Calculated properties

Calculations on Al6Cu2NiPt [Cm, No. 8] with MS0 yield a calculated electronic band gap of 0.00 eV.

Calculations on the (010) surface of AlAsInP [Cm, No. 8] (thickness t = 4.1 Å) with sX-LDA yield a calculated electronic band gap of 2.28 eV.